Calculated properties

formula, space group, functional, calculated band gap [eV]
Cr15Ta16WO88, R3m, HSE06 hybrid DFT, 3.17